Computed values

NiAs-type CuSn in No. 194, (11-22)-oriented surface, same facet, different termination | r²SCAN | surface energy γ 1.04 J/m²
W13Mo3S31 in No. 160 | r2SCAN+rVV10 | bulk modulus 58 GPa
Bi2Ni2Co6Sn11Te11 in No. 2 | r²SCAN (remark: the magnetic order is undecided) | magnetic moment 0.00 μB per atom
Gd8Lu4Al17Si3O45N3 in P1 | an estimate of Ce³⁺'s light (r2SCAN+U ΔSCF and a learned potential's force constants) | estimated Ce³⁺ Stokes shift 0.35 eV | estimated spectral width of each of the two luminescence bands of trivalent cerium at 300 K 261 meV